Task: estimate the BEEF-vdW on rev-vdW-DF2 geometries result for an ordered monolayer of the thiol C2H6S (R-SH → RS* + ½ H2, R = ethyl) on clean (110) facet of RuAl (packing density 3.99 molecules/nm², 1 per supercell) (remark: this kind of calculation missed its lab check; r2SCAN+rVV10's magnetism here may be an artefact; such changes were mostly too negative).
Answer: change in work function after coating (Δφ) -1.12 eV

Q: What does r2SCAN on HSE06 geometries give for the H_i–Ta_Zr pair in m-zirconium(IV) oxide (charge +1, spin 1/2, about C1 symmetry, nucleus: O with 1 H at 1.92 Å, 1 Ta at 2.06 Å and 2 Zr at 2.10 to 2.17 Å, 2.06 Å from the atom with the most spin) (remark: this charge is never the stable one)?
A: The ¹⁷O CQ is -1.59 MHz and the Voronoi spin population of the atom is 0.035 electrons.

Q: What does r2SCAN+rVV10 give for a C atom (in C4H10AlO; bonded to 3 H and Al) of the adsorbed product of the step O-H* + AlMe2(OiPr) → O-AlMe(OiPr)* + CH4 on hydroxylated (001) face of anatase-phase TiO2 bearing 4.7 terminal OH groups per square nanometer (θ = 0.78 nm⁻²) (remark: the real surface's full reconstruction is left out; the product may have lower forms)?
A: The internuclear distance of the carbon-hydrogen bond is 1.09 Å, the internuclear distance of the carbon-aluminum bond is 1.94 Å and the height along the surface normal, measured from the adsorbate-free slab's topmost heavy atom is 2.6 Å.

Q: What does DD-PBE0 on HSE06 geometries give for the F_i–W_In pair in indium gallium zinc oxide [P2/m] (Ga and Zn ordered in rows, charge +1, spin 1/2, on the In site with 6 O at a mean 2.19 Å, about Cs symmetry, nucleus: W with 6 O at 1.74 to 2.08 Å, part of the defect and with the most spin) (remark: transition-metal guests' couplings missed their lab check; sensitive to the k-mesh; the orbital term is left out, and may be large; the isotropic part lacks core polarization)?
A: The anisotropic ¹⁸³W hyperfine coupling constant b (A∥ = a + 2b) is -34.3 MHz.

Q: What does r2SCAN+rVV10 give for a loss peak (mostly the O-H stretch of OH bonded to Si; the lower in wavenumber of 2 such) in the infrared difference spectrum (after less before, reacting groups only, field normal to the surface, 20 cm-1 line width) of the step O-H* + SiMe3(OEt) → O-SiMe2(OEt)* + CH4 on amorphous SiO2 with 4.1 OH per nm² (1.5 nm² cell) (remark: such values missed their lab check in r2SCAN+rVV10; one small patch, and a learned potential made the glass; the product may have lower forms)?
A: The harmonic frequency is 3833 cm⁻¹.

Q: What does HISS give for a near-interface As dangling bond with two As-Ga back bonds in Al2O3/As-terminated GaAs(001) (0.7 Å into the GaAs from interface 1, the upper As-terminated (001) face of GaAs against Al2O3, total charge 0, reaction: As-H + H′2 → As-H′ + HH′) (remark: one path at one site in one model; an end point may not be fully relaxed; the path dips below its start; not checked against measurements)?
A: The IS energy vs. isolated neutral passivated site + H2(g) is 0.33 eV.

Task: estimate the r2SCAN+rVV10 result for GaN (wurtzite), Lu content 33.3% of cation sites ((0001) film under +1% biaxial strain, one quasirandom Ga32Lu16N48 supercell, lowest of the unconstrained polarization-reversal paths found, 48 f.u. reversed) (remark: not checked against measurements).
Answer: ferroelectric switching energy barrier 70.8 meV per formula unit

Task: estimate the optB88-vdW//rev-vdW-DF2 result for the surface reaction CH3OH_ads → CH2OH_ads + H_ads on Mo(321) with 9.0 × 10¹⁴ cm⁻² of preadsorbed CO (1.11 nm² of surface per periodic cell) (remark: not checked against measurements; the layer rearranges into a higher form than its reference, and a lower one may exist; the layer has a lower arrangement that the search missed; the search may have missed a lower arrangement of the layer).
Answer: reaction energy relative to isolated adsorbed species, without coadsorbate interactions 0.39 eV

Q: What does DD-r2SCAN give for the Mo_Al defect in wurtzite aluminium nitride (total magnetization (μB): 4 for q = -1, 5 for q = -2)?
A: The total mass-weighted distortion ΔQ (-1/-2) is 3.41 amu^½ Å and the maximum displacement of any atom between the q = -1 and q = -2 geometries is 0.31 Å.

Q: What does HSE06 hybrid DFT give for the Mg_Ga–Ge_Ga pair in β-gallium sesquioxide (charge +1, spin 1/2, on the Ga site with 4 O at a mean 1.84 Å and the Ga site with 6 O at a mean 2.00 Å, about C1 symmetry, nucleus: Ga with 4 O at 1.82 to 1.90 Å, 1.9 Å from the atom with the most spin, the lower in isotropic coupling's size of 2 such)?
A: The nuclear quadrupole coupling constant (NQCC) of gallium-69 is 30.8 MHz, the electric field gradient asymmetry parameter is 0.56, the Voronoi spin population of the atom is -0.005 electrons, the s-projected spin magnetization within the atom's PAW sphere is -0.003 electrons, the Np↑ − Np↓ in the atom's PAW sphere is -0.007 electrons and the d-projected spin magnetization within the atom's PAW sphere is 0.003 electrons.

Task: estimate the r2SCAN+rVV10 result for the reaction O-Mg(C5H5)* + H2O → O-Mg(OH)* + CpH (co-reactant's ligand exchange; following O-H* + MgCp2 → O-Mg(C5H5)* + CpH; the grafted Mg is bonded to two O and one OH of the surface) on hydroxylated monoclinic HfO2(-111), with 2.3 terminal OH and 2.3 bridging OH per nm² (1.31 nm² cell) (remark: the saddle covers only a later part of the step).
Answer: ΔZPE (adsorbed reactants → transition state) -0.16 eV and zero-point vibrational energy (ZPVE) correction to the transition state energy with respect to the isolated reactants -0.04 eV

Task: estimate the transition-state theory on RPBE with r2SCAN+rVV10's prefactor result for the isolated Mo adatom on Os(0001) at an A step (square microfacet) (remark: the same calculation in r2SCAN+rVV10 missed its lab check on barriers).
Answer: hopping rate per path along the step edge, at its foot, at 25 °C 3.3e-11 s⁻¹, hopping rate per path along the step edge, at its foot, at 100 °C 1.5e-06 s⁻¹, hopping rate per path along the step edge, at its foot, at 250 °C 0.32 s⁻¹ and hopping rate per path along the step edge, at its foot, at 400 °C 290 s⁻¹

Q: What does HSE06 ΔSCF on r2SCAN+rVV10 geometries give for a C atom (bonded to H, O and 2 C) of intact adsorbed iPrOH on bare (100) face of MgO (θ = 0.71 nm⁻²) (remark: not checked against measurements)?
A: The core-level shift of C 1s relative to C bonded to H, O and 2 C in gaseous iPrOH is -0.94 eV.

Q: What does LAK on r2SCAN geometries give for an O atom (bonded to 2 Ga and 1 Zn; 3.05 Å from the defect) at an O vacancy (charge +2; the missing O was bonded to 1 Ga and 2 Zn; nearest metals Ga at 2.3 Å, Zn at 2.4 Å, Zn at 2.9 Å, Ga at 2.9 Å and Ga at 3.1 Å) in a-GaZnO (Ga:Zn = 1:1) (remark: such values missed their lab check; a learned potential made the glass)?
A: The ¹⁷O NMR quadrupolar coupling parameter C_Q is 3.86 MHz.

Q: What does r2SCAN+rVV10 give for Br-for-H exchanged 4H-SiC(000-1) (9.2 per nm²) starting from one H on every top C (simulation cell with a 0.98 nm² cross-section parallel to the surface) (remark: a rebuilt layer, which a real surface needn't reach; on the hexagonally stacked one of this polytype's two terraces; this method missed its lab check on level shifts)?
A: The valence band maximum of the slab's upper half relative to vacuum is -5.15 eV and the local LUMO energy in the slab's upper half (vacuum level as zero) is -3.57 eV.

Q: What does transition-state theory on r2SCAN+rVV10 give for the reaction F* + H* → HF(g) (recombinative desorption) at an adatom and the nearest rest atom (Si-F and Si-H) on otherwise bare Si(111) (2×2) adatom surface (cell cross-section 1.54 nm² parallel to the surface) (remark: this method missed its lab check on barriers; the products lie above the transition state)?
A: The base-10 logarithm of the barrier-crossing rate constant in s⁻¹ at 400 °C is -7.2, the base-10 logarithm of the barrier-crossing rate constant in s⁻¹ at 600 °C is -2.5, the base-10 logarithm of the barrier-crossing rate constant in s⁻¹ at 800 °C is 0.5 and the base-10 logarithm of the barrier-crossing rate constant in s⁻¹ at 1000 °C is 2.6.

Task: estimate the r2SCAN meta-GGA result for an O atom (bonded to 4 Zn; 2.86 Å from the defect) at interstitial H (charge +1; as a hydroxyl; nearest metals Zn at 2.5 Å, Zn at 2.5 Å, Ga at 2.7 Å, Zn at 2.9 Å and Zn at 3.3 Å) in amorphous Ga-Zn oxide (Ga:Zn = 1:5) (remark: such values missed their lab check; a learned potential made the glass).
Answer: ¹⁷O NMR quadrupolar coupling parameter C_Q -1.38 MHz and quadrupolar asymmetry parameter ηQ 0.81

Q: What does r2SCAN+rVV10 give for the reaction N-SiH2(NH2)* + NH3 → N-SiH(NH2)2* + H2 (co-reactant's ligand exchange; following N-H* + SiH2(NEt2)2 → N-SiH2(NEt2)* + HNEt2 and then N-SiH2(NEt2)* + NH3 → N-SiH2(NH2)* + HNEt2; the grafted Si is bonded to one NH of the surface) on NH2/NH-terminated β-Si3N4(0001) (6.0 and 6.0 nm⁻², respectively) (calculated in a cell of 1.50 square nanometers)?
A: The difference in surface-normal dipole per cell, reacted surface without any gaseous product minus the step's starting surface (positive towards the vacuum) is -0.09 e Å.

Task: estimate the rev-vdW-DF2 result for HCO adsorbed on Ru(10-15) precovered with 1.2 dmbd per nm² (1.69 nm² cell, dmbd: 2,3-dimethylbutadiene) (remark: this method missed its lab check on clean surfaces).
Answer: formation energy relative to CH4(g), H2O(g) and H2(g) 0.58 eV

Q: What does rev-vdW-DF2 give for N2O adsorbed on Rh(111) precovered with 9.9 O per nm² (1.01 nm² cell) (remark: this method missed its lab check on clean surfaces; the search may have missed a lower arrangement of the layer)?
A: The ΔE_ads (negative for stable adsorption) is -0.22 eV.

Q: What does transition-state theory on r2SCAN+rVV10 give for one Kr atom in LaAlO3 glass (one amorphous cell, at the diffusion path's bottleneck, nearest atom 1.81 Å from its center in the gas-free matrix, minimum penetrant–matrix distance Kr–O 2.56 Å) (remark: not checked against measurements; a learned potential made the glass; bonds of the glass change; what the saddle joins is unconfirmed; the barrier is only a lower bound for its path; a lower path may be missing; uncertain by an order of magnitude or more; a real film may be far more permeable)?
A: The decadic logarithm of the gas permeability coefficient in mol·m⁻¹·s⁻¹·Pa⁻¹ for that cell at infinite dilution and 25 °C is -70.7, the decadic logarithm of the gas permeability coefficient in mol·m⁻¹·s⁻¹·Pa⁻¹ for that cell at infinite dilution and 200 °C is -49.9 and the decadic logarithm of the gas permeability coefficient in mol·m⁻¹·s⁻¹·Pa⁻¹ for that cell at infinite dilution and 400 °C is -39.4.

Q: What does collision-limit rate theory on ωB97M-V//ωB97X-D3(BJ) give for the gas-phase ligand exchange ZrCl4 + Al(C2H5)3 → Zr(C2H5)Cl3 + Al(C2H5)2Cl (remark: not checked against measurements; no saddle was found, and the real rate may be far lower)?
A: The base-10 logarithm of an upper bound on the probability of reaction per collision (100 °C, high-pressure limit) is -0.1, the base-10 logarithm of an upper bound on the probability of reaction per collision (200 °C, high-pressure limit) is -0.1 and the base-10 logarithm of an upper bound on the probability of reaction per collision (300 °C, high-pressure limit) is -0.1.

Q: What does harmonic transition-state theory on optB88-vdW//rev-vdW-DF2 give for SiH4* → SiH3* + H* on Co/Si-terminated CoSi(100) with 0.6 iPr-dad per nm² (1.56 nm² cell, iPr-dad: 1,4-diisopropyl-1,4-diazabutadiene) (remark: the same calculation in rev-vdW-DF2 missed its lab check on clean surfaces' barriers; the saddle has no imaginary mode on a rigid slab; the saddle is mainly another motion than the bond's breaking)?
A: The log10 kb (s⁻¹ per site, unit coverages) at 300 °C is 7.7 and the common logarithm of the reaction probability per surface collision from the gas phase at 300 °C, layer blocking not included is 0.0.

Task: estimate the r2SCAN meta-GGA result for Si substitution for Al at the coincidence-lattice interface between RuAl(110) and O-terminated α-quartz SiO2(0001) (Γ = 1/1.26 atoms/nm², 10:6 interface supercell, twisted by 0°, SiO2 lattice strained 1.1% and -1%) (remark: not checked against measurements; an idealized interface, with no sites tried inside the SiO2; the partner has distorted; may not be fully relaxed; the host has moments that may be an artifact; the interface was relaxed in a higher electronic state; the conductor would break within itself first; the fracture surfaces are metastable; the bare oxygen-rich face may have a lower form).
Answer: energy to move a solute from a substitutional site in bulk RuAl to the RuAl fracture surface (negative if bound) 0.04 eV

Q: What does r2SCAN molecular dynamics give for a recoiling F atom in AlF3 (α-AlF3 structure, bonded to 2 Al, 176-atom cell at 0 K, kicked about 3° off the line of one of its bonds, away from that neighbour, 29° from pointing at a bonded neighbour, 57° from the c axis, on a line that passes 0.8 Å from the F atom 5.0 Å ahead) (remark: not checked against measurements)?
A: The threshold displacement energy for any permanent damage is 37.4 eV and the threshold displacement energy for Frenkel pair formation (not necessarily involving the struck atom) is 37.4 eV.

Q: What does ωB97X-D3(BJ) give for the transition state for the gas-phase silylation reaction GeH4 + SiH2Cl2 → GeH3SiHCl2 + H2 (singlet-state reaction)?
A: The forming-bond distance r(H–H) is 1.19 Å and the H-H Mayer bond order (forming bond) is 0.25.

Task: estimate the HSE06 on r2SCAN+rVV10 geometries result for polar Pca2₁ HfO2 with cation-site fractions of 3.12% Y and 3.12% V (stress-free, one SQS (Hf30YVO64), homogeneous switching, polar layers become spacers and spacers become polar) (remark: another path to the same state is lower).
Answer: calculated bandgap (at the transition state) 3.54 eV

Q: What does rev-vdW-DF2 with HSE06 band edges give for interstitial C in orthorhombic Sb2Se3 [Pnma] (with the pure elements as reservoirs) (remark: a lower state may be missing; not checked against measurements)?
A: The ΔHf (EF = E_VBM + Eg/2) is 3.14 eV and the energetically most favorable charge state, Fermi level halfway between VBM and CBM is -2 e.

Task: estimate the r2SCAN+rVV10 result for a neutral Sc atom on Al's site in 2×2 Al adatom structure of clean AlN(0001) (cell cross-section 1.00 nm² parallel to the surface) (remark: includes a rearrangement of the surface).
Answer: mean length of the Sc atom's bonds to the host (in an adatom's place) 2.83 Å

Task: estimate the rev-vdW-DF2//r2SCAN+rVV10 result for the reaction Hf* + 4 F* + 2 THF(g) → Hf vacancy + HfF4(THF)2(g) at a top Hf atom (originally bonded to 6 F) on HfF4(100) (simulation cell with a 1.52 nm² cross-section parallel to the surface) (remark: not checked against measurements).
Answer: net reaction energy per atom removed 0.96 eV

Q: What does rev-vdW-DF2 give for H2 adsorbed on Al/Cu-terminated θ-CuAl2(101) (remark: this method missed its lab check)?
A: The ΔE_ads (negative for stable adsorption) is -0.04 eV.

Task: estimate the HSE06 on r2SCAN geometries result for an O atom (of a hydroxyl; neighbours In at 2.12 Å (which has 6 O), In at 2.17 Å (6 O), In at 2.34 Å (6 O); H at 0.998 Å; 1.0 Å from the defect) at interstitial H (charge +1; as a hydroxyl; nearest metals In at 2.4 Å, In at 2.4 Å, In at 2.7 Å, Ga at 2.7 Å and Ga at 2.9 Å) in a-InGaO (In:Ga = 2:1) (remark: such values missed their lab check; a learned potential made the glass).
Answer: ¹⁷O NMR quadrupolar coupling parameter C_Q -4.06 MHz and quadrupolar asymmetry parameter ηQ 0.56